DFT results

## cubic MgCa3O4 in Pm-3m
DFT (LDA) results
remark: doubtful: it includes the strain energy of another functional's geometry
mixing energy relative to CaO and MgO in the Fm-3m structure: 95.83 meV atom⁻¹